Simulation summary

Compound; Symmetry; Method; Remark; Energy of formation [eV per atom]
Cd₆S₂SeTe₃; P3m1, #156; LDA; doubtful: it includes the strain energy of another functional's geometry; -0.43
Pb₃SnSe₃Te; Amm2, #38; SCAN; -; -0.49
C₁₆H₈S₃; P2₁2₁2₁, #19; HSE06+D3(BJ); doubtful: it includes the strain energy of another functional's geometry; 0.05
TaAgGa2; P4/mmm; AM05; -; -0.10
Ir7Sn; Fm-3m; RPA@r2SCAN; -; -0.03
UCo2P2; P4/nmm; HSE06; doubtful; -0.98
FePtPdNi; I-4m2, #119; PBEsol; -; -0.12
SrNiCu4; P-6m2; RPA@r2SCAN; -; -0.07
LuScNb2Si2; Ima2; r2SCAN+SOC; doubtful: it includes the strain energy of another functional's geometry; -0.69
Zr₃Ti₃Sn₂Si; P-62m, #189; r2SCAN+SOC; -; -0.69
RbMgInTe₂; Cmme, #67; MS2; doubtful: it includes the strain energy of another functional's geometry; -0.63
TiTeSe; P-3m1, #164; rev-vdW-DF2; -; -0.93
Ga₂Al₄AsSb₅; P3m1, #156; LDA; -; -0.18
Li₂TaO₃; Immm, #71; LAK; doubtful: it includes the strain energy of another functional's geometry; -2.61
Pb3Zn2Se2Te3; Immm; r²SCAN; -; -0.42
Cu2GeS2Te; Imm2; rVV10; doubtful: it includes the strain energy of another functional's geometry; -0.28